First-principles data

formula	space group	theory	energy of mixing from Al2O3 and Ga2O3 in the C2/m structure [meV/atom]
AlGa3O6	Cm	PBEsol	-3.945